Formula	Symmetry	Case	Functional	Remark	Result
the product complex of the gas-phase oxygen transfer MoCl4 + N2O → MoOCl4 + N2	-	triplet	r2SCAN-D4//ωB97X-D3(BJ)	not checked against measurements	enthalpy change from the free reactants at 298 K -146.5 kJ mol⁻¹
amorphous In-Ga-Zn oxide (In:Ga:Zn = 2:1:2)	-	O atom (neighbours Zn at 1.99 Å (which has 4 O), In at 2.10 Å (5 O), In at 2.17 Å (6 O), In at 2.18 Å (5 O); 2.84 Å from the defect) at an O vacancy (charge +1; the missing O was bonded to 2 In and 1 Zn; nearest metals In at 2.0 Å, In at 2.1 Å, Zn at 2.3 Å, Zn at 2.9 Å and Ga at 3.6 Å)	HSE06 on r2SCAN geometries	not checked against measurements; a learned potential made the glass; it may ionize in a larger cell; this form is never the stable one in HSE06	¹⁷O a_iso -73.0 MHz; smallest-magnitude ¹⁷O A-tensor principal component -65.7 MHz; ¹⁷O hyperfine coupling Ayy (intermediate-magnitude principal value) -65.8 MHz; largest-magnitude ¹⁷O A-tensor principal component -87.7 MHz
InGaZnO4 (indium gallium zinc oxide)	P2/m	indium–oxygen divacancy, cation-ordered, In site with 6 O neighbours (mean 2.19 Å) and O site with 3 In + 1 Zn neighbours (mean 2.12 Å), moment 1 μB in charge state +2 and 2 μB in charge state +1, metastable configuration at charge +2	HSE06	may be a broken-symmetry spin state; one charge is never the lowest (negative U); one charge would lose its carrier to a band; such energies were too low in their lab check	photon energy of vertical emission on electron capture at charge +2, if radiative 2.05 eV; vertical photoionisation energy for hole release from charge state +2 0.97 eV
the gas-phase reaction Hf(CH3)2Cp2 + Si(OH)2(OSiH3)2 → Hf(OSi(OH)(OSiH3)2)(CH3)2Cp + CpH	-	second reactant: a molecular model of a geminal silanol; surface modeled: silica	ωB97M-V//ωB97X-D3(BJ)	not checked against measurements	enthalpy of reaction at 298 K -13.8 kJ mol⁻¹; ΔG_rxn (100 °C, 1 bar) -17.2 kJ mol⁻¹; ΔG_rxn (200 °C, 1 bar) -16.9 kJ mol⁻¹; ΔG_rxn (300 °C, 1 bar) -16.2 kJ mol⁻¹; ΔG_rxn (400 °C, 1 bar) -15.4 kJ mol⁻¹